Crystal	Case	Functional	Remark	¹⁷O C_Q [MHz]	η_Q
amorphous InGaZnO4 of low density (5.24 g/cm³)	O atom (bonded to 3 In and 1 Ga at 1.86 to 2.36 Å), defect-free, quenched sample 5	r2SCAN	such values missed their lab check; a learned potential made the glass	2.29	0.76